Computed values

cubic indium phosphide in F-43m, complex formed by a P-on-In antisite defect and In-site Si, charge +1, Cs symmetry, local vibrational mode: the 8th highest of 10 found about its light atoms, in a phonon gap by r2SCAN (remark: its lab check passed, but had no case like this; the defect has a further local mode, which wasn't calculated; further local modes may be missing) → ²⁸Si→³⁰Si isotope shift of the harmonic frequency for the defect's Si atom -2.0 1/cm
(100)-oriented Si₀.₅Ge₀.₅ in the 2×1 dimer reconstruction with one chemisorbed H at every dimer atom, Cl atom (in ClH2Si; bonded to Si) of the adsorbed product of the step Si-H* + SiH2Cl2 → Si-SiH2Cl* + HCl, areal coverage of 0.82 per square nanometer by PBEsol ΔSCF on r2SCAN+rVV10 geometries (remark: not checked against measurements; one random arrangement of the alloy; the product may have lower forms) → Cl 2p3/2 XPS chemical shift referenced to the Cl atom bonded to Si in the free SiH₂Cl₂ molecule -2.23 eV